First-principles data

According to DFT-r2SCAN, Mg₂Ge₂N₃Cl₃ (R3, no. 146) has a calculated smallest valence-to-conduction band gap at the same k-point of 2.234 eV.